Calculated properties

a search for hops corrected in HSE06 (with a learned potential, which alone relaxed some or all structures) run on sodalite-type Ca4Al6O13 finished: lowest barrier to long-range interstitial Cu migration with the HSE06 hybrid functional = 1.535 eV
a search for hops corrected in HSE06 (with a learned potential, which alone relaxed some or all structures) run on PaVO5 (Pbcm), ion: Cu, by: interstitial, directions: 1 (remark: here with no correction for the supercell's size) finished: lowest barrier to long-range interstitial Cu migration with the HSE06 hybrid functional = 0.62 eV
a search for hops corrected in HSE06 (with a learned potential, which alone relaxed some or all structures) run on cubic perovskite KTaO3 finished: lowest barrier to long-range interstitial Cu migration with the HSE06 hybrid functional = 1.332 eV
a search for hops corrected in HSE06 (with a learned potential, which alone relaxed some or all structures) run on layered perovskite Sr2Nb2O7 (Cmc21, No. 36) finished: lowest barrier to long-range interstitial Cu migration with the HSE06 hybrid functional = 0.115 eV
HSE06 (on a learned potential's structures, which DFT didn't relax again where its forces were small, with any size correction from that potential's own relaxations, and in HSE06's lattice) run on FeVSbO6 (P42nm, No. 102) finished: lowest barrier to long-range interstitial Cu migration with the HSE06 hybrid functional = 1.151 eV
a search for hops corrected in HSE06 (with a learned potential, which alone relaxed some or all structures) run on Ba2InTaO6 (Fm-3m, No. 225), ion: Cu, by: interstitial, directions: 1 finished: lowest barrier to long-range interstitial Cu migration with the HSE06 hybrid functional = 1.02 eV
HSE06 (on a learned potential's structures, which DFT didn't relax again where its forces were small, with any size correction from that potential's own relaxations, and in HSE06's lattice) run on Pr2Zr2O7 pyrochlore finished: lowest barrier to long-range interstitial Cu migration with the HSE06 hybrid functional = 1.181 eV
HSE06 (on a learned potential's structures, which DFT didn't relax again where its forces were small, with any size correction from that potential's own relaxations, and in HSE06's lattice) run on Sr3Ta2O8 (C2/c) finished: lowest barrier to long-range interstitial Cu migration with the HSE06 hybrid functional = 1.274 eV
a search for hops corrected in HSE06 (with a learned potential, which alone relaxed some or all structures) run on BaGe4O9 (P321) finished: lowest barrier to long-range interstitial Cu migration with the HSE06 hybrid functional = 1.276 eV
a search for hops corrected in HSE06 (with a learned potential, which alone relaxed some or all structures) run on Ni2CrO2(BO3) (Pbam) (remark: here with no correction for the supercell's size) finished: lowest barrier to long-range interstitial Cu migration with the HSE06 hybrid functional = 0.302 eV
HSE06 (on a learned potential's structures, which DFT didn't relax again where its forces were small, with any size correction from that potential's own relaxations, and in HSE06's lattice) run on Mg3MoN4 (Pmn21, No. 31) finished: lowest barrier to long-range interstitial Cu migration with the HSE06 hybrid functional = 0.522 eV
HSE06 (on a learned potential's structures, which DFT didn't relax again where its forces were small, with any size correction from that potential's own relaxations, and in HSE06's lattice) run on Mn2CrO5 (P-1) (remark: here with no correction for the supercell's size) finished: lowest barrier to long-range interstitial Cu migration with the HSE06 hybrid functional = 0.565 eV
a search for hops corrected in HSE06 (with a learned potential, which alone relaxed some or all structures) run on pyrochlore Gd2Sn2O7, ion: Cu, by: interstitial, directions: 1 finished: lowest barrier to long-range interstitial Cu migration with the HSE06 hybrid functional = 1.524 eV
a search for hops corrected in HSE06 (with a learned potential, which alone relaxed some or all structures) run on Ca2MnTaO6 (P21/m, No. 11), ion: Cu, by: interstitial, directions: 1 finished: lowest barrier to long-range interstitial Cu migration with the HSE06 hybrid functional = 1.09 eV
a search for hops corrected in HSE06 (with a learned potential, which alone relaxed some or all structures) run on Ca2Ge3O8 (C2/m, No. 12) (remark: here with no correction for the supercell's size) finished: lowest barrier to long-range interstitial Cu migration with the HSE06 hybrid functional = 0.623 eV
a search for hops corrected in HSE06 (with a learned potential, which alone relaxed some or all structures) run on orthorhombic ZnSiN2 (Pna21) finished: lowest barrier to long-range interstitial Cu migration with the HSE06 hybrid functional = 0.502 eV
a search for hops corrected in HSE06 (with a learned potential, which alone relaxed some or all structures) run on anosovite-type Ta3N5 finished: lowest barrier to long-range interstitial Cu migration with the HSE06 hybrid functional = 1.187 eV
HSE06 (on a learned potential's structures, which DFT didn't relax again where its forces were small, with any size correction from that potential's own relaxations, and in HSE06's lattice) run on NiGa2O4 (Imma) finished: lowest barrier to long-range interstitial Cu migration with the HSE06 hybrid functional = 0.561 eV
HSE06 (on a learned potential's structures, which DFT didn't relax again where its forces were small, with any size correction from that potential's own relaxations, and in HSE06's lattice) run on Ba2HfO4 (I4/mmm) (remark: here with no correction for the supercell's size) finished: lowest barrier to long-range interstitial Cu migration with the HSE06 hybrid functional = 0.626 eV
a search for hops corrected in HSE06 (with a learned potential, which alone relaxed some or all structures) run on NiGaCrO4 (P4122, No. 91), ion: Cu, by: interstitial, directions: 1 (remark: here with no correction for the supercell's size) finished: lowest barrier to long-range interstitial Cu migration with the HSE06 hybrid functional = 0.243 eV
a search for hops corrected in HSE06 (with a learned potential, which alone relaxed some or all structures) run on ScVO3 (Ibca, No. 73), ion: Cu, by: interstitial, directions: 1 finished: lowest barrier to long-range interstitial Cu migration with the HSE06 hybrid functional = 0.308 eV
a search for hops corrected in HSE06 (with a learned potential, which alone relaxed some or all structures) run on monazite-type LaVO4 finished: lowest barrier to long-range interstitial Cu migration with the HSE06 hybrid functional = 1.184 eV
a search for hops corrected in HSE06 (with a learned potential, which alone relaxed some or all structures) run on breyite (CaSiO3) (P-1), ion: Cu, by: interstitial, directions: 1 (remark: here with no correction for the supercell's size) finished: lowest barrier to long-range interstitial Cu migration with the HSE06 hybrid functional = 0.87 eV
a search for hops corrected in HSE06 (with a learned potential, which alone relaxed some or all structures) run on spinel ZnGa2O4 (Fd-3m, No. 227) (remark: here with no correction for the supercell's size) finished: lowest barrier to long-range interstitial Cu migration with the HSE06 hybrid functional = 0.224 eV
a search for hops corrected in HSE06 (with a learned potential, which alone relaxed some or all structures) run on MgZn4O5 (Cmc21, No. 36), ion: Cu, by: interstitial, directions: 1 finished: lowest barrier to long-range interstitial Cu migration with the HSE06 hybrid functional = 0.361 eV
a search for hops corrected in HSE06 (with a learned potential, which alone relaxed some or all structures) run on SrGd2O4 (Pnma, No. 62), ion: Cu, by: interstitial, directions: 1 finished: lowest barrier to long-range interstitial Cu migration with the HSE06 hybrid functional = 0.963 eV
HSE06 (on a learned potential's structures, which DFT didn't relax again where its forces were small, with any size correction from that potential's own relaxations, and in HSE06's lattice) run on FeVMoO7 (P-1, No. 2) finished: lowest barrier to long-range interstitial Cu migration with the HSE06 hybrid functional = 1.091 eV
HSE06 (on a learned potential's structures, which DFT didn't relax again where its forces were small, with any size correction from that potential's own relaxations, and in HSE06's lattice) run on cubic perovskite BaZrO3 finished: lowest barrier to long-range interstitial Cu migration with the HSE06 hybrid functional = 1.329 eV
HSE06 (on a learned potential's structures, which DFT didn't relax again where its forces were small, with any size correction from that potential's own relaxations, and in HSE06's lattice) run on Ca2V3O8 (C2/m, No. 12) finished: lowest barrier to long-range interstitial Cu migration with the HSE06 hybrid functional = 0.478 eV
a search for hops corrected in HSE06 (with a learned potential, which alone relaxed some or all structures) run on ScGa3O6 (R3, No. 146) finished: lowest barrier to long-range interstitial Cu migration with the HSE06 hybrid functional = 1.109 eV
HSE06 (on a learned potential's structures, which DFT didn't relax again where its forces were small, with any size correction from that potential's own relaxations, and in HSE06's lattice) run on Ruddlesden–Popper Sr3Ti2O7, ion: Cu, by: interstitial, directions: 1 finished: lowest barrier to long-range interstitial Cu migration with the HSE06 hybrid functional = 0.203 eV
a search for hops corrected in HSE06 (with a learned potential, which alone relaxed some or all structures) run on LuWO4 (P2/c, No. 13) finished: lowest barrier to long-range interstitial Cu migration with the HSE06 hybrid functional = 0.648 eV